{"formula": "stibnite-type BiSbSe3", "xc": "r2SCAN+rVV10, without spin-orbit coupling, over all directions", "conduction-band effective mass [m₀]": 0.43}
{"formula": "TiGeSi", "sg": "Cmcm, #63", "xc": "DFT (r2SCAN)", "net magnetization [μ_B/atom]": 0.00}
{"formula": "RbCdAlTe3", "sg": "C2/c", "xc": "hybrid DFT (HSE06)", "net magnetization [μ_B/atom]": 0.00}
{"formula": "Lu2In2Te3Se", "sg": "R-3m, #166", "xc": "DFT (r2SCAN)", "mass density [g cm⁻³]": 6.76, "decomposition energy ΔEd (compound minus competing phases) [meV per atom]": 65, "cohesive energy (E_coh) [eV/atom]": 3.98}
{"formula": "spinel MgCo2O4", "case": "temperature: 300, mass of: Mg, mass: 65.4", "xc": "Boltzmann equation in r2SCAN, with Mg's mass set to 65.4", "relative coherence contribution to the lattice thermal conductivity at 300 K (BTE, r2SCAN, one element's mass changed) [%]": 1.82, "four-phonon contribution to the total scattering rate of heat-carrying phonons at 300 K with one element's mass modified (BTE, r2SCAN) [%]": 2.4, "mean free path above which phonons carry half of the heat at 300 K (Boltzmann transport equation, r²SCAN, altered mass for one element) [nm]": 146.2, "BTE-calculated LTC along the a axis at 300 K using r2SCAN with one element assigned a different mass [W m⁻¹ K⁻¹]": 50.93, "r2SCAN lattice thermal conductivity κ_lat in the b direction at 300 K from the Boltzmann transport equation with one element's mass altered [W m⁻¹ K⁻¹]": 50.93, "c-axis lattice thermal conductivity at 300 K from the Boltzmann transport equation in r2SCAN with the atomic mass of one element altered [W m⁻¹ K⁻¹]": 50.93}
{"formula": "ZnGaAlO4", "sg": "Imma, #74", "xc": "DFT (r2SCAN)", "mass density [g cm⁻³]": 5.44, "decomposition energy ΔEd (compound minus competing phases) [meV per atom]": 8, "cohesive energy (E_coh) [eV/atom]": 5.20}
{"formula": "SrSnSe2", "sg": "R-3m, #166", "xc": "DFT (r2SCAN)", "ion-clamped dielectric constant": 8.23, "frequency of the softest optical mode at the Brillouin-zone center [cm-1]": 36, "highest phonon frequency at Γ with the non-analytical term correction [cm-1]": 189, "mean polar phonon frequency [cm-1]": 39}
{"formula": "LiAlGeSi6As2", "sg": "P21/m, #11", "xc": "hybrid DFT (HSE06)", "computed band gap [eV]": 0.94}
{"formula": "Ba3La(BO3)3", "sg": "R-3, #148", "case": "temperature: 300", "xc": "Boltzmann equation in the hybrid HSE06", "mean phonon thermal conductivity at 300 K from Boltzmann transport with the HSE06 hybrid functional [W m⁻¹ K⁻¹]": 0.78, "lowest directional lattice thermal conductivity at 300 K from the Boltzmann transport equation with HSE06 [W m⁻¹ K⁻¹]": 0.72, "anisotropy factor κ_lat(max)/κ_lat(min) at T = 300 K from the BTE with the HSE06 hybrid functional": 1.23, "average phonon linewidth as a percentage of frequency at 300 K from a BTE calculation at the HSE06 level [%]": 7.74, "wave-like tunneling fraction of κL at 300 K from the Boltzmann transport equation with HSE06 [%]": 49.37}
{"formula": "ScNb4MoB12", "sg": "P6/mmm, #191", "xc": "DFT (r2SCAN)", "cell volume per atom [Å³/atom]": 9.2}
{"formula": "RbTlAl2O4", "sg": "Pbca, #61", "case": "temperature: 300", "xc": "Boltzmann equation in PET-MAD, on a structure that the potential relaxed and DFT didn't", "relative weight of the Wigner coherence term in κ_lat at 300 K (BTE with an ML interatomic potential) [%]": 52.09, "four-phonon scattering rate normalized to the total rate for heat-carrying phonons at 300 K (BTE with MLP force constants) [%]": 10.8, "phonon mean free path at 50% cumulative lattice thermal conductivity at 300 K (BTE, machine-learning potential) [nm]": 1.5, "lattice thermal conductivity κa at 300 K (Boltzmann transport, ML potential) [W m⁻¹ K⁻¹]": 1.52, "phononic thermal conductivity κph parallel to the crystallographic b axis at 300 K from the BTE with a machine learning potential (MLP) [W m⁻¹ K⁻¹]": 1.87, "lattice thermal conductivity along the c axis at 300 K (BTE, MLIP) [W m⁻¹ K⁻¹]": 1.72}
{"formula": "K2InGaSn4", "sg": "P21", "case": "(10-1) surface", "xc": "r2SCAN+rVV10", "ionization energy [eV]": 3.22}